Simulation summary

When scandium tantalum niobium oxide (Sc₂TaNbO₈) (P2, no. 3) is calculated with GGA-PBEsol, the median photon energy of the optical transitions is 6.803 eV and the mixing enthalpy with respect to Pnc2 ScTaO₄ and Pnc2 ScNbO₄ is 0.883 meV/atom.
When yttrium gallium aluminum nitride (YGa₃Al₂N₆) (P2, no. 3) is calculated with HSE, the median photon energy of the optical transitions is 8.338 eV.
When PbGe₂Si₅ (Fmm2, no. 42) is calculated with HSE, the median photon energy of the optical transitions is 4.111 eV.
When NaSbSe₂ (C2/m, no. 12) is calculated with LAK, the median photon energy of the optical transitions is 3.640 eV.